DFT results

bare Mo(110), C atom (in C5H5; bonded to H and 2 C, and to 2 Mo of the surface; one of 4 alike) of the adsorbed product of the step CoCp2 → Co(C5H5)* + C5H5*, coverage 0.89 per nm² by PBEsol ΔSCF on r2SCAN+rVV10 geometries (remark: not checked against measurements; the product may have lower forms) -> core-level C 1s binding-energy shift (relative to C bonded to 4 H in gaseous CH4, after adding the adsorbate-free surface's work function) -1.69 eV
hydroxylated α-Al2O3(0001), with 15.3 bridging OH per nm², C atom (in a molecule with no bond to the surface; bonded to 3 H and C; one of 4 alike) of intact adsorbed SiH2(NEt2)2, coverage 0.73 per nm² by PBEsol ΔSCF on r2SCAN+rVV10 geometries (remark: not checked against measurements) -> core-level C 1s binding-energy shift (relative to C bonded to 3 H and C in gaseous SiH2(NEt2)2) -1.01 eV
α-cristobalite SiO2 (101) with silanol number αOH = 4.9 nm⁻² (single silanols), C atom (in a molecule with no bond to the surface; bonded to 3 C and Hf; one of 2 alike) of intact adsorbed Hf(MeCp)2Me(OMe), coverage 0.61 per nm² by HSE06 ΔSCF on r2SCAN+rVV10 geometries (remark: not checked against measurements) -> core-level C 1s binding-energy shift (relative to C bonded to 3 C and Hf in gaseous Hf(MeCp)2Me(OMe)) 0.12 eV
4H-carborundum [P63mc, hexagonal], substitutional arsenic impurity at the silicon site adjacent to a substitutional magnesium impurity at the silicon site, 4H polytype, charge -1, on the Si site with 4 C at 1.88 to 1.89 Å, atom: C with 2 Si at 1.83 to 1.84 Å, 1 As at 1.85 Å and 1 Mg at 2.09 Å, 1.8 Å from the defect by r2SCAN ΔSCF (remark: such values missed their lab check) -> core-level C 1s binding-energy shift (relative to the same site in the perfect crystal) -0.80 eV, core-level C 1s binding-energy shift (relative to the mean over C's sites in the perfect crystal) -0.82 eV, initial-state part of the C 1s shift (relative to the same site in the perfect crystal) -0.72 eV, final-state (screening) part of the C 1s shift (relative to the same site in the perfect crystal) -0.08 eV
bare monoclinic HfO2(-111), C atom (bonded to 2 H and 2 C) of intact adsorbed EtCOOH, coverage 0.76 per nm² by HSE06 ΔSCF on r2SCAN+rVV10 geometries (remark: not checked against measurements; at best metastable, as a reacted form is lower; a bond of the surface opens) -> core-level C 1s binding-energy shift (relative to C bonded to 2 H and 2 C in gaseous EtCOOH) -1.40 eV